Simulation summary

The (10-10) surface of Cs2ZrF6 [P-3m1] (10.7 Å film) was studied in DFT-LDA, where its ionization energy equals 7.62 eV. ZnCd$_{3}$TeSe$_{3}$ [R3m, No. 160] was studied in RPBE, where its calculated energy band gap equals 0.65 eV. Within GGA-PBE, CdHgTe2 [P4/mmm] (remark: doubtful: it includes the strain energy of another functional's geometry) is found to have an energy relative to the composition-weighted average of CdTe and HgTe in their Fm$\bar{3}$m forms of 0.152 meV atom⁻¹. zinc-blende AlP [F$\bar{4}$3m, No. 216] was studied in revPBE+D3(BJ), where its atomic volume equals 19.9 Å^3/atom. Within DFT-LDA, a neutral O vacancy (next to 3 Mg and 1 Zn) in MgZnO2 [P3m1] (36-atom cell, from the pure elements) (remark: doubtful: it includes the strain energy of another functional's geometry) is found to have an E$_{f}$ of 6.12 eV. the (100) intermetallic FeCoNi surface [I4mm, No. 107] (5.0 Å thick film) was studied in DFT-LDA, where its electronic DOS in a window of about ±0.2 eV centered on the Fermi energy equals 1.313 states/eV per atom, its spin polarization P close to the Fermi level equals -73.06 % and its largest atomic spin magnetic moment equals 2.892 μ_B. Within DFT-LDA, a two-dimensional crystal of Mn$_{2}$SbPSe$_{6}$ [R3, No. 146] (2-layer-thick film) is found to have a net spin moment of 0.80 μB/atom. InTlP$_{2}$S$_{7}$ [C2, No. 5] was studied in GGA-PBE, where its E$_{form}$ equals -0.37 eV per atom. Al replacing In (Al$_{\mathrm{In}}$) in Ag$_{3}$In$_{2}$BiO$_{6}$ (silver indium bismuth oxide) [C2/m, No. 12] (1 of 6 replaced) was studied in GGA-PBEsol, where its ΔE$_{sub}$ equals -3.09 eV. A two-dimensional crystal of VTaTe$_{4}$ (vanadium tantalum telluride) [P2/m, No. 10] (2-layer-thick film) was studied in PBE+D3(BJ), where its workfunction equals 4.50 eV. A sheet of Ti2Te2P [R-3m] (3 layers) was studied in DFT-LDA, where its electronic DOS in a window of about ±0.2 eV centered on the Fermi energy equals 0.485 states/eV per atom. Within PBE+D3(BJ), ordered GaTe$_{0.5}$Se$_{0.5}$ [P3m1, No. 156] is found to have a lattice parameter a of 3.943 Å and a cell parameter along the c axis of 16.15 Å.